We ran r2SCAN on a Ga atom (bonded to 5 O at 1.88 to 2.06 Å) in amorphous InGaO_x (In/Ga = 1/5) (defect-free, quenched sample 5) (remark: such values missed their lab check; a learned potential made the glass) and found that its quadrupole interaction constant C_Q of the ⁷¹Ga nucleus is 18.6 MHz and its quadrupolar asymmetry parameter ηQ is 0.88. When a Ga atom (bonded to 4 O; 3.51 Å from the defect) at an O vacancy with one H 2.2 Å away (charge -1; as H on metal; the missing O was bonded to 2 Ga and 1 Zn; the metals nearest to the vacant site are Ga at 1.4 Å, Ga at 1.6 Å, Zn at 2.4 Å, Ga at 2.7 Å and Zn at 3.1 Å) in amorphous GaZnO_x (Ga/Zn = 5/1) is calculated with r2SCAN (remark: such values missed their lab check; a learned potential made the glass; metals trap two of the electrons), the quadrupole interaction constant C_Q of the ⁷¹Ga nucleus is 17.9 MHz and the quadrupolar asymmetry parameter ηQ is 0.15.